First-principles data

an α-In2Se3-type monolayer of AlInTe3 (Te-Al-Te-In-Te from the bottom) (the polar form is the one with its fourfold metal below, in the reversed form with its fourfold metal above, on the polar form's lattice) was studied in r²SCAN (remark: not checked against measurements), where its energy relative to the polar form equals 74.60 meV per 5-atom cell and its electrostatic potential step (vacuum above minus below) equals 1.172 V.

Within r²SCAN, the Mo_In–O_i pair in bixbyite In2O3 (Ia-3, No. 206) (charge +3, on the In site with 6 O at 2.13 to 2.23 Å, atom: In with 6 O at 2.08 to 2.41 Å, 3.3 Å from the defect) is found to have a Bader charge of In (ground state) of 1.93 e and a change in the Bader charge of In (from the perfect crystal) of 0.00 e.

Ag solute at the fcc Rh Σ7 (321)[-111] STGB (sitting substitutionally on Rh positions, solute excess counted as 3.7 solute atoms per nm²) was studied in r2SCAN + Landauer transport (remark: this method missed its lab check on pure metals' clean boundaries; the solute changed the boundary's structure; may not be converged), where its specific resistance added to the clean boundary's equals -0.010 fΩ m², its specific resistance equals 0.493 fΩ m², its mean electron reflection probability equals 53.2 % and its Landauer conductance per area equals 1.080 ×10¹⁵ S/m².

a C vacancy with 2 N in place of 2 Si beside it near the interface of SiO2 on the polar faces of 4H-SiC (depth 3.8 Å in the 4H-SiC, SiO2 on Si-face (0001), interface 1) was studied in HSE06 (remark: one site in one model), where its net spin moment (charge state +1) equals 1 μB and its largest Hirshfeld spin of one atom, on Si (charge state +1) equals 0.34 μB.

The reaction BCl3 → BCl2* + Cl* (dissociative adsorption) on bare TiN(100) (1.16 nm² cell) was studied in r2SCAN+rVV10, where its Bader charge of the reacting Ti atom at the transition state equals 1.89 e, its Bader charge of the reacting N atom at the transition state equals -2.15 e, its Bader charge of the reacting B atom at the transition state equals 2.07 e and its Bader charge of the reacting Cl atom at the transition state equals -0.67 e.

Within RPBE//rev-vdW-DF2, Al(CH3)2 adsorbed on (110)-oriented, Al/Ir-terminated IrAl after prior adsorption of 9.8 F atoms per nm² (surface cell area 1.02 nm²) (remark: the same calculation in rev-vdW-DF2 missed its lab check on clean surfaces; the surface itself rearranges; an adsorbed state may be short-lived; the layer has a lower arrangement that the search missed; the search may have missed a lower arrangement of the layer; may include a further rebuilding of the surface; it binds differently on the clean surface) is found to have a change in adsorption energy from the clean surface (positive if weaker) of -1.22 eV.

Within r²SCAN, Bi-for-Ni substitution in amorphous Ni50Ta50 (mean across local environments, one per site) (remark: this method missed its lab check; a learned potential made the glass; some hops end in hardly any well; only 1 site gave a value; sites were chosen for an easy hop of the host's atom) is found to have an activation energy of the vacancy hop relative to Ni's own (barrier difference less binding) of -0.11 eV.

Within r2SCAN+rVV10, polar orthorhombic (Pca21) ZrO2 with Y on 6.25% of the cation sites and Nb on 6.25% of the cation sites ((001) film at +2% biaxial strain, one quasi-random Zr28Y2Nb2O64 cell, uniform polarization reversal with the polar and spacer layers swapping roles) (remark: this method missed its lab check; the path passes a structure below both polar states; real films switch at far lower fields) is found to have an intrinsic coercive field from the path's steepest slope (forward) of 19.2 MV/cm and an intrinsic coercive field from the path's steepest slope (backward) of 26.2 MV/cm.

An O atom (neighbours Ga at 1.79 Å (which has 4 O), Ga at 1.84 Å (4 O), Ga at 1.93 Å (5 O); 2.23 Å from the defect) at an O vacancy (charge +2; the missing O was bonded to 3 Ga; nearest metals Ga at 2.4 Å, Ga at 2.7 Å, Ga at 2.9 Å, Ga at 3.3 Å and Ga at 3.5 Å) in amorphous InGaZnO_x (In/Ga/Zn molar ratio 1/4/1) was studied in LAK on r2SCAN geometries (remark: such values missed their lab check; a learned potential made the glass), where its quadrupole coupling C_Q of ¹⁷O equals 5.08 MHz and its field-gradient asymmetry η equals 0.38.

Zn_1 on clean RuAl(110) was studied in transition-state theory on rev-vdW-DF2 (remark: the same calculation in r2SCAN+rVV10 missed its lab check on barriers), where its rate per path of hopping in the second easiest direction (25 °C) equals 140 s⁻¹, its rate per path of hopping in the second easiest direction (100 °C) equals 16000 s⁻¹, its rate per path of hopping in the second easiest direction (250 °C) equals 3.4e+06 s⁻¹ and its rate per path of hopping in the second easiest direction (400 °C) equals 6.6e+07 s⁻¹.

Within r²SCAN, an O atom (bonded to 2 In and 1 Ga at 1.91 to 2.17 Å) in amorphous In-Ga-Zn oxide (In:Ga:Zn = 3:2:1) (defect-free, quenched sample 5) (remark: such values missed their lab check; a learned potential made the glass) is found to have a quadrupole coupling C_Q of ¹⁷O of 2.23 MHz and a field-gradient asymmetry η of 0.43.

Within RPBE//rev-vdW-DF2, the reaction Al(N(CH3)2)(EtCp)* → Al(N(CH3)2)* + (EtCp)* on Al-terminated NiAl(100) (remark: this method puts whole depositions too far uphill; an adsorbate's ring lies on the surface, and has nearly left its metal) is found to have a reaction energy (each species adsorbed separately) of -0.75 eV.

Adsorbed atomic O on the (111) surface of Al (Fm-3m) (unreconstructed, with the B step (close-packed, with a triangular microfacet), on the vicinal (332) surface with terraces 13.1 Å wide, one O per 8.5 Å of step, with O at the step, in an fcc hollow, bonded to 2 Al of the terrace and 1 Al of the step's foot) was studied in r2SCAN+rVV10 on rescaled PBEsol geometries (remark: not checked against measurements), where its energy relative to its best terrace site equals 0.14 eV.

Within LAK on r2SCAN geometries, an O atom (bonded to 4 In; 2.76 Å from the defect) (the higher in coupling of 2 such) at an O vacancy holding one H (charge +1; as H on metal; the missing O was bonded to 4 In; nearest metals In at 2.0 Å, In at 2.2 Å, In at 2.4 Å, In at 2.6 Å and In at 3.3 Å) in a-InGaO (In:Ga = 3:1) (remark: such values missed their lab check; a learned potential made the glass) is found to have a quadrupole coupling C_Q of ¹⁷O of 3.44 MHz.

Within HSE06-D3(BJ)//r2SCAN+rVV10 with a ωB97M-V cluster correction, the etch step (*O)3Si(OH) + H2O(g) → (*O)2Si(OH)2 + *OH (H2O breaking the Si-O back bond, with a neighbouring group of the surface as the proton's relay) on amorphous SiO2 surface with 1.4 free OH/nm² (Si site with initial Si-O bond lengths of 1.62, 1.64, 1.64 and 1.66 Å, cleavage of the 1.64 Å bond, 1.45 nm² surface cell) (remark: r2SCAN+rVV10 missed its lab check on barriers; a higher saddle may lie on the way; one patch of a glass that a learned potential made; one site of one small amorphous model; other bonds change too; the barrier may be largely the molecule's release from another site; the surface is metastable, as it has a lower form) is found to have an activation barrier (from the adsorbed state) of 2.26 eV, a transition-state energy (relative to the separated reactants) of 1.22 eV and a reverse barrier of 2.20 eV.

Within DD-PBE0 on HSE06 geometries, Te on P's site next to a vacancy of P in zinc-blende GaP (F-43m) (charge +1, spin 1/2, about C1 symmetry, nucleus: P with 4 Ga at 2.33 to 2.37 Å, 2.37 Å from the atom with the most spin) (remark: this charge is never the stable one; the isotropic part lacks core polarization) is found to have an isotropic ³¹P hyperfine coupling a of 100 MHz and an axial ³¹P hyperfine coupling b (A∥ = a + 2b) of 18.2 MHz.

Within LAK with a full core hole on r2SCAN geometries, an O atom (neighbours Ga at 1.81 Å (which has 4 O), Zn at 1.84 Å (3 O), Zn at 1.91 Å (4 O)) in underdense amorphous InGaZnO4 of density 4.75 g/cm³ (pristine structure from quench run 7, 1 eV line broadening, absolute energy scale set by the measured peak of ZnO) (remark: not checked against measurements; a learned potential made the glass) is found to have a peak cross-section of the O K-edge absorption (the only peak) of 1.15 Mb.

Within HSE06, an O vacancy near the interface of orthorhombic HfO2(100) on amorphous SiO2 (depth 5.7 Å in o-HfO2 (from interface 2), 3-fold Hf-coordinated site) (remark: one site in one model; a metastable level; this method missed its lab check) is found to have a vertical level above valence band of orthorhombic HfO2 (charge -1 to -2) of 6.08 eV, a relaxation energy after the vertical transition (charge -1 to -2) of 0.80 eV, a vertical level above valence band of orthorhombic HfO2 (charge -2 to -1) of 4.39 eV, a relaxation energy after the vertical transition (charge -2 to -1) of 0.90 eV and a mass-weighted displacement ΔQ between the charge states (-1/-2) of 3.9 amu^½ Å.

Within r2SCAN+rVV10, the reaction Si-H + NH3 → Si-NH2 + H2 of one molecule with one Si-H bond in Si52N56H16 model of Si-rich a-SiN:H with 13% hydrogen content (at one 1.49 Å bond picked as typical, with the attacked Si bonded to 1 H, 2 N and 1 Si, and the leaving H to 1 Si, in the product) (remark: the glass is a bond-switching model) is found to have a distance from the attacked Si to the molecule's N of 1.71 Å.

Within PBEsol ΔSCF on r2SCAN+rVV10 geometries, a C atom (bonded to 3 H and N; one of 8 alike) of intact adsorbed Zr(NMe2)4 on pristine NiSi(010) in the Pnma setting with b as the smallest lattice parameter (surface coverage 0.44 nm⁻²) (remark: not checked against measurements; the thin slab distorts; the surface is metastable, as it has a lower form; partly dissociated, with a bond stretched by over 18%; a charge-transfer final state, so the main line may lie higher) is found to have a core-level C 1s binding-energy shift (relative to C bonded to 3 H and N in gaseous Zr(NMe2)4, a mean over 8 such atoms, after adding the adsorbate-free surface's work function) of -0.22 eV.

Within r2SCAN+rVV10 on rev-vdW-DF2 geometries, an ordered monolayer of the phosphonic acid C8H19O3P (R-PO(OH)2 → RPO3H* + ½ H2, R = octyl) on bare θ-TaN(0001), ending in Ta (3.84 molecules per nm², 2 per cell) (remark: not checked against measurements; the uncoated surface has a lower, rebuilt form; a head's P has sunk onto the metal, so it's no plain phosphonate; a packing that reacted further is lower, so the layer may not last; a proton has passed between the heads, so the equation gives their average form) is found to have a reaction energy per molecule (from the uncoated surface and the gas, negative if favourable) of -4.00 eV.

the gas-phase ligand exchange ReF6 + Al(CH3)2Cl → ReClF5 + Al(CH3)2F was studied in transition-state theory with Eckart tunneling on r2SCAN-D4//ωB97X-D3(BJ) (remark: not checked against measurements; overstated, as the saddle lies below the reactants; strong spin-orbit coupling is left out), where its log10 of the rate constant in cm³ molecule⁻¹ s⁻¹ (100 °C, high-pressure limit) equals -14.8, its log10 of the rate constant in cm³ molecule⁻¹ s⁻¹ (200 °C, high-pressure limit) equals -14.9, its log10 of the rate constant in cm³ molecule⁻¹ s⁻¹ (300 °C, high-pressure limit) equals -15.0 and its log10 of the rate constant in cm³ molecule⁻¹ s⁻¹ (400 °C, high-pressure limit) equals -15.0.

H interstitial in amorphous In-Al-Zn-O (In:Al:Zn = 3:1:2) (avg. over O sites with 1 O–In, 1 O–Al and 2 O–Zn bonds) was studied in r²SCAN (remark: a learned potential made the glass; not checked against measurements), where its energy relative to the average O site (charge +1) equals 0.16 eV.

Within r²SCAN, an O atom (bonded to 3 Ga at 1.85 to 1.90 Å) in Ga2O3 in the amorphous state (pristine, quenched model 8) (remark: such values missed their lab check; a learned potential made the glass) is found to have a quadrupole coupling C_Q of ¹⁷O of 6.03 MHz and a field-gradient asymmetry η of 0.26.

An O atom (bonded to 3 In and 1 Zn; 3.42 Å from the defect) at an O vacancy (charge 0; the missing O was bonded to 4 In; nearest metals In at 2.0 Å, In at 2.0 Å, In at 2.5 Å, In at 2.6 Å and In at 3.3 Å) in amorphous In-Zn oxide (In:Zn = 2:1) was studied in r²SCAN (remark: such values missed their lab check; a learned potential made the glass; it may ionize in a larger cell; includes a lasting rearrangement of the glass), where its quadrupole coupling C_Q of ¹⁷O equals 2.43 MHz and its field-gradient asymmetry η equals 0.68.

Within HSE06-D3(BJ)//r2SCAN+rVV10, the reaction O-H* + SiH2Cl2 → O-SiH2Cl* + HCl (first ligand exchange) on Ge(100)-(2×1), with one OH and one H on each dimer, and every OH on the same side of the row (1.28 nm² cell) (remark: not checked against measurements) is found to have an adsorption energy before reaction (negative if bound) of -0.70 eV, a reaction energy (from the separated reactants to the separated products) of -0.36 eV, a reaction energy (from the separated reactants to the separated products, at the best site found) of -0.52 eV, a reaction energy (from the separated reactants to the adsorbed products, before desorption) of -0.83 eV and a desorption energy of the gaseous product of 0.47 eV.

Within LAK on r2SCAN geometries, an O atom (bonded to 4 In; 3.08 Å from the defect) at an O vacancy holding two H (charge 0; as two H on metals; the missing O was bonded to 2 In and 1 Zn; nearest metals Zn at 2.0 Å, In at 2.2 Å, In at 2.5 Å, Zn at 2.7 Å and In at 3.5 Å) in a-InZnO (In:Zn = 5:1) (remark: such values missed their lab check; a learned potential made the glass; includes a lasting rearrangement of the glass) is found to have a quadrupole coupling C_Q of ¹⁷O of -1.89 MHz.

a shorted capacitor of polar (Pca21) Hf0.5Zr0.5O2 (111) between Ir(111) electrodes (6 cation planes thick, ordered alloy, fcc Ir strained to fit the film, abrupt single-domain model, polarization counted from cubic fluorite, with 1/2 O removed for each outermost cation at its top interface, polarized away from the top interface, planes counted from the interface that the polarization points away from) was studied in r2SCAN+rVV10 (remark: not checked against measurements), where its mean cation Bader charge in cation plane 1 equals 2.47 e, its mean cation Bader charge in cation plane 2 equals 2.67 e, its mean cation Bader charge in cation plane 3 equals 2.67 e, its mean cation Bader charge in cation plane 4 equals 2.67 e, its mean cation Bader charge in cation plane 5 equals 2.67 e and its mean cation Bader charge in cation plane 6 equals 2.55 e.

Within r²SCAN, a Ga atom (with a share of the trapped electrons; neighbours O at 1.88, 1.91, 2.04 and 2.12 Å; nearest metal In at 2.75 Å; 2.75 Å from the defect) at interstitial H (charge -1; as a hydroxyl; nearest metals Zn at 2.4 Å, Zn at 2.4 Å, Zn at 2.4 Å, Ga at 2.6 Å and In at 2.7 Å) in amorphous InGaZnO_x (In/Ga/Zn molar ratio 5/1/6) (remark: not checked against measurements; a learned potential made the glass; it may ionize in a larger cell; metals trap two of the electrons, and in HSE06 such forms are almost never as stable as charge +1; includes a lasting rearrangement of the glass; without the cell's charged background, about 0.2 eV higher per unit of positive charge; with the core hole its sign may differ) is found to have an initial-state Ga 1s binding-energy shift (relative to its element's mean in the defect-free film) of -0.30 eV and an initial-state Ga 1s binding-energy shift (relative to the same atom without the defect) of 0.03 eV.

Within GGA-PBEsol, the band of the umbrella of CH3 bonded to N (6 modes per cell) at the reacting site after the step O-H* + Hf(NMe2)4 → O-Hf(NMe2)3* + HNMe2 on MgO(111) hydroxylated to 13.1 bridging OH per nm² (cell area 0.9 nm²) (remark: such values missed their lab check in r2SCAN+rVV10; the product may have lower forms) is found to have a harmonic wavenumber (intensity-weighted mean) of 1363 cm-1.

Within LAK on r2SCAN+rVV10 geometries, 2H-WSe2 (space group P63/mmc) with Ti replacing 4.17% of the W atoms (6.7×10²⁰ cm⁻³) (bulk layered material, ordered neutral dopants, lattice constants fixed at pristine r2SCAN+rVV10 values, SOC neglected) (remark: not checked against measurements; its carriers are neither clearly free nor bound; the valence band edge is ill-defined) is found to have a calculated mean energy of the minority-spin impurity band in the gap (above the valence band edge) of 0.15 eV, a calculated bottom of the minority-spin impurity band in the gap (above the valence band edge) of 0.09 eV, a calculated top of the minority-spin impurity band in the gap (above the valence band edge) of 0.27 eV, a filling of the minority-spin impurity band in the gap of 0.0 %, a share on Ti of the minority-spin impurity band in the gap of 16 % and a share on Ti's neighbors of the minority-spin impurity band in the gap of 11 %.

Within LAK ΔSCF on r2SCAN geometries, a Zn atom (with a share of the trapped electrons; neighbours O at 1.92 and 1.94 Å; nearest metal Zn at 2.39 Å; 1.74 Å from the defect) at an O vacancy with one H 3.9 Å away (charge -1; as H on metal; the missing O was bonded to 1 In and 3 Zn; the metals nearest to the vacant site are Zn at 1.5 Å, Zn at 1.7 Å, Zn at 1.8 Å, Zn at 2.6 Å and Zn at 2.9 Å) in amorphous In-Zn oxide (In:Zn = 1:3) (remark: not checked against measurements; a learned potential made the glass; metals trap two of the electrons, and in HSE06 such forms are almost never as stable as charge +1; without the cell's charged background, about 0.2 eV higher per unit of positive charge) is found to have a core-level Zn 2p binding-energy shift (relative to its element's mean in the defect-free film) of 0.48 eV.